Calculated properties

compound & space group & system & functional & remark & result & experiment \\
\hline
zinc- and titanium-codoped wurtzite AlN, with 8.33% and 8.33% of cation sites occupied, respectively & - & (0001) film, -2% biaxial strain, one Al$_{40}$Zn$_{4}$Ti$_{4}$N$_{48}$ SQS & DFT (r2SCAN) & not checked against measurements & lattice constant a 3.078 Å; lattice constant c 5.062 Å & - \\
half-Heusler MgPdSb & F-43m & - & DFT (r2SCAN) & - & lattice constant a 6.294 Å & a = 6.283 Å (filled zincblende type) \\